With r2SCAN+rVV10, we obtain for a C atom (in C3H9O3Si; bonded to 3 H and O; one of 3 alike) of the adsorbed product of the step O-H* + SiPh(OMe)3 → O-Si(OMe)3* + C6H6 on α-cristobalite SiO2(101) with 4.9 single silanols per nm² (coverage 0.61 per nm²) (remark: the product may have lower forms) a d(C–H) of 1.09 Å, a d(C–O) of 1.43 Å and a vertical distance above the highest heavy atom of the adsorbate-free surface of 2.0 Å.
Calculations on a C atom (in C2H5; bonded to 2 H and C, and to 3 Mo of the surface; one of 2 alike) of the adsorbed product of the step ZnEt* → Zn* + Et* (earlier: ZnEt2 dissociates at its bond to Et) on bare Mo(110) (coverage 0.89 per nm²) with r2SCAN+rVV10 (remark: the product may have lower forms) yield a d(C–H) of 1.12 Å, a C–C bond length of 1.52 Å, a d_min(C_ads–Mo_surf) of 2.26 Å, a longest C–Mo bond length to the surface of 2.48 Å and a vertical distance above the highest heavy atom of the adsorbate-free surface of 1.8 Å.
Calculations on the hydrogen interstitial adjacent to oxygen-site carbon in monoclinic hafnium oxide (P2_1/c) (net charge +3, oxygen site of coordination number 3, defect symmetry C1) with HSE06 at r2SCAN's lattice yield a C-H bond distance at the defect site of 1.078 Å.
With r2SCAN+rVV10, we obtain for a C atom (in C2H6AlO; bonded to 3 H and C) of the adsorbed product of the step O-AlEt2* + H2O → O-AlEt(OH)* + C2H6 (earlier: AlEt3 monomer binds at O-H and loses Et as C2H6) on α-Al2O3 (0001) (hydroxylated, bridging OH: 15.3 nm⁻²) (adsorbed at a surface density of 0.73 × 10¹⁴ per cm²) (remark: the product may have lower forms) a d(C–H) of 1.09 Å, a C–C bond length of 1.54 Å and a vertical distance above the highest heavy atom of the adsorbate-free surface of 3.2 Å.
With r2SCAN+rVV10, we obtain for a C atom (bonded to 3 H and Si; one of 3 alike) of intact adsorbed SiMe3F on clean Si(100)-p(2×2) surface with asymmetric dimers (adsorbed at a surface density of 0.85 × 10¹⁴ per cm²) (remark: at best metastable, as a reacted form is lower) a d(C–H) of 1.09 Å, a d(C–Si) of 1.84 Å and a vertical distance above the highest heavy atom of the adsorbate-free surface of 3.3 Å.
Calculations on a C atom (in C8H10O2Ru; bonded to 2 H, C and Ru; one of 2 alike) of reacted tricarbonyl(2,3-dimethylbutadiene)ruthenium (split into C8H10O2Ru (on W) and CO (on W)) on bare W(110) (coverage 0.88 per nm²) with r2SCAN+rVV10 (remark: other products may be lower) yield a d(C–H) of 1.08 Å, a C–C bond length of 1.41 Å, a d(C–Ru) of 2.21 Å and a vertical distance above the highest heavy atom of the adsorbate-free surface of 4.1 Å.
With r2SCAN+rVV10, we obtain for a C atom (bonded to H, 2 C and Ru, and to Ti of the surface) of intact adsorbed (benzene)(1,3-cyclohexadiene)ruthenium on bare TiN(100) (coverage 0.86 per nm²) (remark: partly dissociated, with a bond stretched by over 18%) a d(C–H) of 1.09 Å, a shortest C–C bond length of 1.43 Å, a maximum C–C bond length of 1.44 Å, a d(C–Ru) of 2.15 Å, a bond length between adsorbate C and surface Ti of 2.63 Å and a vertical distance above the highest heavy atom of the adsorbate-free surface of 2.5 Å.
With r2SCAN+rVV10, we obtain for a C atom (bonded to 3 H and C; 2.9 Å above the adsorbate-free surface's top heavy atom) of intact adsorbed acetone on clean C54 TiSi2(001) surface (adsorbed at a surface density of 0.64 × 10¹⁴ per cm²) (remark: the thin slab distorts; the surface is metastable, as it has a lower form) a d(C–H) of 1.09 Å and a C–C bond length of 1.52 Å.
With r2SCAN+rVV10, we obtain for a C atom (bonded to H, 2 C and Ru; one of 5 alike) of intact adsorbed (benzene)(1,3-cyclohexadiene)ruthenium on bare Ru(0001) (coverage 0.99 per nm²) (remark: partly dissociated, with a bond stretched by over 18%; at best metastable, as a reacted form is lower) a d(C–H) of 1.09 Å, a shortest C–C bond length of 1.43 Å, a maximum C–C bond length of 1.51 Å, a d(C–Ru) of 2.15 Å and a vertical distance above the highest heavy atom of the adsorbate-free surface of 3.4 Å.